Simulation summary

r2SCAN predicts that Sc3CoGa2 (P4/mmm) has a ΔHf of -0.6 eV per atom.
r2SCAN gives Y12Co35PtB24 (Cmmm) a ΔHf of -0.4 eV per atom.
r2SCAN+rVV10 gives Ba3Ti2O6Br (P4/nmm) a ΔHf of -3.2 eV per atom.
r2SCAN predicts that PdAl2 (R3) (spin-paired calculation) has a ΔHf of -0.7 eV per atom.
r2SCAN gives Ca2MgWO6 (P2_1/c) a ΔHf of -3.0 eV per atom.
r2SCAN+rVV10 gives K7Sc15S18 (R-3) a ΔHf of -1.9 eV per atom.
r2SCAN gives Pd6PbTe (Fm-3m) a ΔHf of -0.2 eV per atom.
HSE06 gives K2Mg2AsP (Pmma) a ΔHf of -0.8 eV per atom.
r2SCAN predicts that GdSiSe3 (P21/c) has a ΔHf of -1.3 eV per atom.
r2SCAN+rVV10 gives Cd3InSbTe3 (R3m) a ΔHf of -0.4 eV per atom.
PBE0 predicts that La23RuO24(O2)12 (Pm) has a ΔHf of -2.9 eV per atom.
r2SCAN predicts that NdAlO3 (Cmcm) has a ΔHf of -3.5 eV per atom. Measurements on NdAlO3 (perovskite, R-3c) find a formation enthalpy of -1794.1 kJ/mol (298 K).
r2SCAN predicts that Li4FeCoN2 (P-3m1) has a ΔHf of -0.4 eV per atom.
r2SCAN+rVV10 gives Nb4P2S21 (C2) a ΔHf of -0.7 eV per atom.
r2SCAN gives Ba9W7O27 (R-3m) a ΔHf of -2.8 eV per atom.
r2SCAN gives Cs6Cu12ScTi2Mo2ReTe8Se12S4 (Pm) a ΔHf of -0.7 eV per atom.
r2SCAN+rVV10 gives AlTaO4 (I4_1md) a ΔHf of -3.2 eV per atom.
r2SCAN+rVV10 gives NiPdP4 (P2/c) a ΔHf of -0.4 eV per atom.
r2SCAN+D4 gives Li2H3IO6 (Cm) a ΔHf of -1.1 eV per atom.
r2SCAN gives Nd2CuGa3 (Imm2) a ΔHf of -0.6 eV per atom.
r2SCAN predicts that Na4Nb2SbAsO12 (C2) has a ΔHf of -2.1 eV per atom.
r2SCAN+rVV10 predicts that Cs2Hf2CP2 (I4/mmm) has a ΔHf of -0.8 eV per atom.
r2SCAN+rVV10 predicts that In2CrTe4 (P-3m1) has a ΔHf of -0.4 eV per atom.
HSE06 gives YAP (YAlO3) a ΔHf of -3.5 eV per atom. In the lab, it shows a formation enthalpy of -1813.4 kJ/mol (perovskite, 298 K).